Formula & Symmetry & Case & Method & V/N [Å³ per atom] \\
\hline
TiWO$_5$ & No. 31 & +1% biaxial strain in the (001) plane & PBEsol & 13.3 \\
Ga2AlP3 & P3m1 & -1.2% uniaxial strain along [1-100] & PET-OMat-S (machine-learned potential) & 20.7 \\